## elementary step WF6* + Al* → WF5* + AlF* on W(110)
rev-vdW-DF2 results
remark: the saddle is only one stage's, and another may be higher; DFT didn't follow the whole path
W-F distance in the transition state (breaking bond): 1.93 Å
F-Al distance in the transition state (forming bond): 2.48 Å
magnitude of the transition state's imaginary frequency (rigid slab): 46 cm-1
net Bader charge on the adsorbate in the transition state: -0.09 e
zero-point correction to the forward barrier: -0.01 eV